Within r²SCAN, VW2Cr (space group P4/mmm) is found to have a unscreened plasma energy of free electrons of 6.19 eV, a lowest plasmon of 12.30 eV, a sunlight absorbed by an opaque piece of 36 %, a daylight through a 10 nm film of 15 %, a width of hyperbolic range of 0.00 eV and a mean interband ε2 from 800 to 2500 nm of 43.